LDA run on Pca2₁ Hf0.25Zr0.75O2 with 3.12% Ti on the cation sites, stress-free, one quasi-random Zr24Hf7TiO64 cell, uniform polarization reversal through the tetragonal structure (remark: the same calculation in r2SCAN+rVV10 missed its lab check; real films switch at far lower fields) finished: intrinsic coercive field from the maximum slope of the switching path, forward = 12.3 MV/cm, intrinsic coercive field from max. dE/dP along the path, backward switching = 11.9 MV/cm
rev-vdW-DF2 run on CHNH2* → CNH2* + H* step on a θ-CuAl2(101) slab with mixed Al/Cu termination (remark: not checked against measurements) finished: energy change of the surface reaction, each species adsorbed on its own = 0.44 eV
r²SCAN run on O on N's site with added H near the interface of pseudomorphic Al0.25Ga0.75N on GaN(0001), 4.2 Å into the GaN from interface 1, the Ga face, (0001), of GaN against Al0.25Ga0.75N (remark: one site in one model; the passivant doesn't stay bonded at the defect; not checked against measurements) finished: binding energy of H referenced to interstitial H (5.3 Å into GaN), Fermi energy at the VBM of GaN, positive = bound = -0.35 eV, energy gained by moving H from an interstitial site 5.3 Å into GaN to the bound site, EF at the gap centre of GaN = -0.35 eV, H binding energy, interstitial reference 5.3 Å into the GaN (positive = bound), n-type limit with EF at the GaN CBM = 0.70 eV
BEEF-vdW on rev-vdW-DF2 geometries run on bare Al(111), ordered monolayer of the thiol C6HF5S (R-SH → RS* + ½ H2, R = pentafluorophenyl), 2.9 molecules per nm², 1 per cell (remark: not checked against measurements) finished: bare-substrate work function = 4.25 eV
rev-vdW-DF2 run on reaction SiH3CH3* → CH3* + SiH3* on Ni/Si-terminated NiSi(111) precovered with 1.9 Me-amd per nm², 1.54 nm² cell, Me-amd: N,N'-dimethylacetamidinate (remark: this method missed its lab check on clean surfaces' barriers; the barrier may be too high, as the path starts above the reactants' lowest state; the layer rearranges into a higher form than its reference, and a lower one may exist; the search may have missed a lower arrangement of the layer; only an estimate, as no saddle converged) finished: activation energy (Ea) relative to the adsorbed reactant state = 1.73 eV, apparent activation energy relative to the gas-phase reactant = 1.36 eV
r2SCAN on HSE06 geometries run on Hf1 O2 (Pca2_1), Ta_Hf–H_i, charge -3, spin 1/2, about C1 symmetry, nucleus: Hf with 7 O at 2.06 to 2.19 Å, 3.48 Å from the atom with the most spin (remark: the electron may be partly the host's own) finished: spin-up minus spin-down electron count in the atom's Voronoi cell = 0.008 electrons
r2SCAN+rVV10 run on GaMe3 adsorbed on fluorinated wurtzite ZnO(0001), with 5.6 bridging F per nm², coverage 0.92 per nm², intact (remark: the slab has an unscreened polarization field) finished: net Bader charge of the adsorbate = 0.05 e, adsorption-induced vacuum level shift = -0.17 eV
HISS + one-dimensional multiphonon theory with HSE06 coupling run on β-Si3N4 (P63/m), Si on N's site next to interstitial H, on the N site with 3 Si neighbours at a mean 1.74 Å, net spin 1 μB at charge +1 and 0 μB at charge 0 (remark: one charge is never the lowest (negative U); from an extrapolated curve; such values missed their lab check badly, and real capture can be far faster) finished: hole trapping cross-section at 300 K, direct multiphonon mechanism, trap charge 0 before capture = 3.6e-16 cm²
r2SCAN+rVV10 run on a-SiO2 (4.1 OH/nm²), band of the bend of OH bonded to Hf and Si (the lower in wavenumber of 2 such; one mode per cell) at the reacting site after the step (O)2HfCl2* + H2O → (O)2HfCl(OH)* + HCl (earlier: HfCl4 binds at O-H and loses Cl as HCl, then the grafted group loses Cl as HCl to another O-H), 1.5 nm² cell (remark: not checked against measurements; one small patch, and a learned potential made the glass; the product may have lower forms; less sure, as it couples to atoms that were held) finished: per-cell infrared absorption intensity for light polarized normal to the surface = 12 km/mol
r²SCAN run on Ga1 N1, Ge_Ga–Li_Ga, net spin 2 μB at charge +1 and 1 μB at charge 0 (remark: one charge would lose its carrier to a band; from an extrapolated curve; such values missed their lab check) finished: Franck–Condon shift dFC in charge state +1, from the geometry of charge state 0 = 0.23 eV, Huang-Rhys parameter for charge state +1, from the relaxed geometry of charge state 0 = 5.8
r²SCAN run on an As dangling bond (backed by two Ga and one As) near the interface of Al2O3 on As-terminated GaAs(001), 1.6 Å into the GaAs from interface 2, the lower As-terminated (001) face of GaAs against Al2O3, total charge +1, reaction: As-H + H on an anion → bare As + H2 (remark: one path at one site in one model; the bonds that change differ from those named; an end point may not be fully relaxed; more than one step, with one saddle converged; not checked against measurements) finished: forward energy barrier = 0.65 eV
HSE run on zinc-blende InP (F-43m), O on P's site next to Si on In's site, charge +1, spin 1/2, about Cs symmetry, nucleus: O with 1 Si at 1.62 Å and 1 In at 2.27 Å, part of the defect, 3.2 Å from the atom with the most spin (remark: this charge is never the stable one) finished: integrated p spin density inside the atomic PAW sphere = 0.019 electrons
LC-ωPBE-D3(BJ)/SMD//B3LYP-D4 run on cleavage of the SiHF-Si back bond (the Si-Si bond) by aqueous F⁻ and NH4⁺ on an edge of a ten-atom Si cluster capped with H, representing a Si(100) face, 3 further explicit waters, etchant at 1 mol/L, its parts already together, associative path (remark: this method missed its lab check; in ωB97M-V/SMD it lies below a neighboring minimum, so is no barrier from that side) finished: free energy of the Si–O bond-forming transition state TS3 relative to the isolated reactants at 25 °C = 79.5 kJ/mol
rev-vdW-DF2 run on EtCp adsorbed on Al/Ru-terminated RuAl(110) finished: nearest surface Ru distance from adsorbate C = 2.12 Å, nearest surface Al distance from adsorbate C = 2.41 Å, max. C-C bond length (adsorbate) = 1.52 Å
r2SCAN+rVV10 run on Ni_4/TiO2(110) (rutile, clean surface), lowest heaped or upright form (remark: depends on the slab's thickness) finished: minimum intra-cluster Ni-Ni bond length = 2.23 Å, shortest distance to a surface O atom = 1.95 Å, cluster charge by Bader (QTAIM) partitioning = 1.28 e, cluster-projected net spin moment, Hirshfeld scheme = 3.2 Bohr magnetons, E_adh (vs. isolated cluster at its as-adsorbed geometry, positive if bound) = 5.80 eV
RPBE//r2SCAN+rVV10 run on rearranged form of fluorinated hexagonal La2O3(0001), with F, after replacing 3.3 O per nm² by 2 F each, reaction O(surface) + F2(g) → 2 F(surface) + 1/2 O2(g), 1.20 nm² cell (remark: not checked against measurements; a rebuilt layer, which a real surface needn't reach; the slab may be too thin) finished: average reaction energy from zero to this coverage = -4.70 eV
PBEsol ΔSCF on r2SCAN geometries run on 4H-SiC, Be_Si–Cl_C, 4H polytype, charge -1, on the Si site with 4 C at 1.88 to 1.89 Å and the C site with 4 Si at 1.88 to 1.90 Å, atom: Cl with 3 Si at 2.20 to 2.64 Å and 1 Be at 2.22 Å, part of the defect (remark: such values missed their lab check, which had only other elements) finished: Cl 2p BE shift referenced to the chlorine-on-carbon defect with charge +3 = -2.22 eV
HSE06 on r2SCAN geometries run on Ge (Fd-3m), arsenic on the germanium site at the undissociated screw dislocation, Burgers vector 1/2⟨110⟩, line along ⟨110⟩, core structure: glide set, reconstructed with a double period, one defect per 16.1 Å of line (remark: the same calculation in r2SCAN missed its lab check in Si; the clean core has a lower form, which was corrected for; an electronic state is unsure) finished: binding energy to the dislocation (positive = attractive) at a Fermi level 0.17 eV above the VBM = 0.14 eV, binding energy to the dislocation (positive = attractive) at a Fermi level 0.42 eV above the VBM = 0.23 eV
optB88-vdW//rev-vdW-DF2 run on reaction SiF3* → SiF2* + F* on Si-terminated ZrSi2(021) (axes c < a < b) (remark: the same calculation in rev-vdW-DF2 missed its lab check; the barrier may be too low, as DFT didn't follow the whole path) finished: activation energy (Ea) relative to the adsorbed reactant state = 1.06 eV
r²SCAN run on amorphous In-Ga-Zn-O (In:Ga:Zn = 2:1:2), In atom (bonded to 5 O; 3.99 Å from the defect) at interstitial H (charge +1; as a hydroxyl; nearest metals Zn at 2.5 Å, In at 2.6 Å, In at 2.7 Å, Zn at 2.9 Å and In at 3.1 Å) (remark: such values missed their lab check, which had only other elements; a learned potential made the glass) finished: ¹¹⁵In quadrupolar coupling constant C_Q = -202 MHz, ηQ = 0.74
r2SCAN with HSE06 band edges run on trigonal YOF, Au_Y (remark: spin-orbit coupling matters here, and is left out; less sure for a partly filled d or f shell; the host's gap may be too narrow) finished: (0/-1) level relative to the valence band maximum = 2.84 eV, (0/-1) level's depth below the conduction band minimum = 3.80 eV, (-1/-2) level relative to the valence band maximum = 3.15 eV, (-1/-2) level's depth below the conduction band minimum = 3.49 eV
RPBE run on diffusion of the pair of substitutional Si and a vacancy on Al sites along the Σ5 (310)[001] symmetric tilt grain boundary in CsCl-type RhAl (remark: not checked against measurements) finished: point-defect segregation energy from bulk RhAl (negative if exothermic) = -0.61 eV
RPBE run on 2-atom Ru cluster on clean TiSi2(001) in the C54 structure, lowest form found, including any reaction with the surface (remark: the same calculation in r2SCAN+rVV10 missed its lab check; may include a change of the surface itself; it reacts with the surface, and a lower structure may well be missing; the thin slab distorts; the surface is metastable, as it has a lower form) finished: Eb/n relative to isolated adatoms (positive = attractive) = 0.17 eV
HSE06 on r2SCAN geometries run on a-Ga-Zn-O (cation ratio Ga:Zn = 2:1), Ga atom (bonded to 4 O; 3.85 Å from the defect) at an O vacancy (charge 0; the missing O was bonded to 2 Ga and 1 Zn; nearest metals Ga at 1.7 Å, Zn at 1.7 Å, Ga at 2.4 Å, Ga at 3.2 Å and Ga at 3.5 Å) (remark: such values missed their lab check; a learned potential made the glass) finished: ⁷¹Ga QCC (C_Q) = -12.1 MHz
BEEF-vdW on rev-vdW-DF2 geometries run on pristine W(110), ordered monolayer of the sulfonic acid C18H38O3S (R-SO3H → RSO3* + ½ H2, R = octadecyl), 3.54 molecules per nm², 1 per cell (remark: not checked against measurements) finished: energy change per molecule on reaction of the gas with the uncoated surface (negative if energy is released) = -3.21 eV, bare-substrate work function = 5.06 eV
RPBE//rev-vdW-DF2 run on SiH2I2* → SiHI2* + H* over Si-terminated TaSi2(10-12) in the presence of 7.9 CH3 per nm², 1.53 nm² cell (remark: the layer has a lower arrangement that the search missed; the surface itself rearranges; the saddle is mainly another motion than the bond's breaking; it binds differently on the clean surface; the clean surface's value is doubtful) finished: ΔΔE_TS (covered − clean, each vs. gas phase) = 1.81 eV
GGA-PBEsol run on perovskite SrZrO3 supercell of 8 formula units with 2 Zr replaced by In and 1 O removed, lowest arrangement found, stress-free, space group Pm, pseudocubic axes a ≤ b ≤ c (remark: the same calculation in r2SCAN+rVV10 missed its lab check) finished: frequency of the soft mode polarized along a = 102 cm^-1, soft-mode frequency along the b axis = 142 cm^-1, frequency of the soft mode polarized along c = 227 cm^-1, Δε_soft/ε_ion along a = 0.15, b-axis soft-mode contribution normalized to the b-axis ionic dielectric constant = 0.11, soft-mode fraction of the ionic dielectric constant along c = 0.16
r2SCAN+rVV10 run on planar-constrained hexagonal h-AlN with 4.17% of the cations replaced by Be and 4.17% by Ti, stress-free, one quasi-random Al44Be2Ti2N48 cell finished: effective coordination number of aluminum = 4.7, average length of bonds to Al = 1.942 Å, effective coordination number of beryllium = 3.8, average length of bonds to Be = 1.861 Å, effective coordination number of titanium = 4.7, average length of bonds to Ti = 1.965 Å
r²SCAN run on a-In-Ga-O (cation ratio In:Ga = 1:2), Ga atom (neighbours O at 1.80, 1.81, 1.83 and 1.93 Å; nearest metal Ga at 2.82 Å; 2.68 Å from the defect) at an O vacancy (charge +2; the missing O was bonded to 2 Ga; nearest metals Ga at 1.9 Å, Ga at 2.7 Å, Ga at 2.8 Å, In at 2.8 Å and Ga at 3.1 Å) (remark: not checked against measurements; a learned potential made the glass; without the cell's charged background, about 0.2 eV higher per unit of positive charge; with the core hole its sign may differ) finished: initial-state ΔBE(Ga 1s) vs. the Ga mean in the defect-free film = 0.01 eV, initial-state gallium 1s core-electron binding energy minus that of the same atom without the defect = 0.30 eV
spin-polarized r2SCAN+rVV10 on geometries relaxed without spin run on a shorted capacitor of polar (Pca21) Hf0.5Zr0.5O2 (001) between Ta-ended TaN(111) electrodes, 8 cation planes thick, ordered alloy, rock-salt TaN strained to fit the film, abrupt single-domain model, polarization counted from cubic fluorite, with 1/2 O removed and 1/2 N added for each outermost cation at its top interface, at the bottom electrode (remark: the same calculation in r2SCAN+rVV10 missed its lab check; an electrode reconstructed; a band edge is near the Fermi level in r2SCAN+rVV10, so carriers may spill into the film; electrons in the film probably pin an interface's barrier; includes any change in the interface's bonding) finished: change in electron barrier height on polarisation reversal (pointing away from the electrode minus towards it) = -0.94 eV
HSE run on interfacial N dangling bond backed by three Ga, with H added, in Si3N4 on the polar faces of GaN, 1.0 Å into the GaN from interface 2, the N face, (000-1), of GaN against Si3N4 (remark: one site in one model; a lower structure may be missing; not checked against measurements) finished: energy change upon passivation, with atoms supplied by or released as H2 molecules and the Fermi energy at the center of the GaN bandgap (negative when exothermic) = -2.31 eV
r²SCAN run on amorphous In-Ga-Zn-O (In:Ga:Zn = 4:1:1), Ga atom (bonded to 4 O; to 5 O without the defect; 2.31 Å from the defect) at an O vacancy (charge +2; the missing O was bonded to 3 In and 1 Ga; nearest metals Ga at 2.3 Å, In at 2.6 Å, In at 2.6 Å, In at 2.6 Å and Zn at 2.7 Å) (remark: not checked against measurements; a learned potential made the glass; without the cell's charged background, about 0.2 eV higher per unit of positive charge; with the core hole its sign may differ) finished: initial-state ΔBE(Ga 1s) vs. the Ga mean in the defect-free film = 0.30 eV, initial-state gallium 1s core-electron binding energy minus that of the same atom without the defect = 0.33 eV